orthorhombic Ca2SnSe2S [Imm2, #44]
functional: LDA
energy relative to the composition-weighted average of Ca2SnS3 and Ca2SnSe3 in their Immm forms: 7.811 meV/atom